{"formula": "rutile-type silicon(IV) oxide", "xc": "DFT-PBEsol", "structural energy difference relative to the C2 form [meV per atom]": 36.62}